First-principles data

We ran PET-OMat-S (machine-learned potential) on monoclinic ordered NbAs0.25P0.75 (C2, #5) ([010] axis strained uniaxially by +2.4%) and found that its mean atomic volume is 17 Å³/atom.
We ran DFT-PBE on rhombohedral ordered Hg0.2Zn0.8S (R3m, #160) and found that its calculated band gap is 0.8 eV.
We ran DFT-PBE on tetragonal ordered Sn0.5Si0.5O2 (P-42_1m, #113) (+1.5% (001) biaxial strain, out-of-plane dimension fixed) and found that its harmonic mean of the directional hole effective masses is 1.645 mₑ, its elastic strain energy is 4.901 meV per atom and its average in-plane stress (tensile positive) is 5.352 GPa.
We ran DFT-PBE on B2 MnNi (Pm-3m, #221) and found that its single-crystal elastic constant C12 is 144.5 GPa, its single-crystal elastic constant C44 is 104.7 GPa, its largest on-site spin moment is 3.547 μ_B and its VRH Poisson's ratio is 0.381.
When trigonal ordered ZnS0.5Se0.5 (P3m1, #156) ((0001) plane strained biaxially by +1%) is calculated with DFT-PBEsol, the static relative permittivity is 10.
When cubic Ba2SnPbO6 (Fm-3m, #225) ((001) plane strained biaxially by -2%) is calculated with DFT-HSE06, the calculated minimum direct energy gap is 0.696 eV.
When Se (P3121) (-1.5% biaxial strain in the (0001) plane) is calculated with PBE+D3(BJ), the a-axis length is 4.005 angstrom, the cell length c is 5.174 angstrom, the D_calc is 5.474 g/cm3, the avg. NN distance rNN is 2.449 angstrom, the shortest Se–neighbor distance in the first coordination shell is 2.449 angstrom and the longest Se–neighbour distance in the first coordination sphere is 2.449 angstrom. In experiments on unstrained Se (P3121), a = 4.36, c = 4.95 Å (298 K, crystalline). In experiments on unstrained Se (hexagonal chains, P3121), the density is 4.81 g/cm³ (298 K).
When monoclinic Au2GeS3 (Cc, #9) is calculated with PBE0@PBE, the calculated minimum direct energy gap is 1.368 eV.
We ran DFT-PBEsol on tetragonal ordered Ca0.5Sr0.5O2 (I422, #97) ([001] axis strained uniaxially by -1.5%) and found that its calculated minimum direct energy gap is 3.071 eV.
When orthorhombic ScTaO2 (Pnnm, #58) ((100) plane strained biaxially by +0.5%) is calculated with MACE-MPA-0 (machine-learned potential) (remark: doubtful: it relaxed to a cell whose proportions differ from the given one's by over 8%), the mean atomic volume is 12 Å³/atom.
When Sc2TaNbO8 (C2) is calculated with DFT-r2SCAN, the total energy with respect to the P2 configuration with 75% unlike-atom pairs is 43.55 meV per atom.
When monoclinic ordered InP0.625As0.375 (Pm, #6) ([100] axis strained uniaxially by +2.4%) is calculated with DFT-PBE, the calculated band gap is 0.0 eV.